Simulation summary

compound  system  method  remark  result
near-interfacial nitrogen vacancy in the Si2N2O/Si(001) system  1.4 Å into the amorphous Si2N2O from interface 1, at a site bonded to 3 Si  HSE  one site in one model; a metastable level; includes a wider rearrangement of the stack; this method missed its lab check; includes rebonding  vertical level above valence band of Si (charge -1 to 0) 0.07 eV; relaxation energy after the vertical transition (charge -1 to 0) 0.77 eV; mass-weighted displacement ΔQ between the charge states (0/-1) 17.1 amu^½ Å
La:Hf0.75Zr0.25O2 in the antipolar Pbca phase, 6.25 cation% La, with compensating V_O on 1.56% of O sites  stress-free, one quasi-random Hf23Zr7La2O63 cell  HSE06 on r²SCAN+rVV10 geometries  not checked against measurements  energy relative to the polar Pca21 phase -4.3 meV per formula unit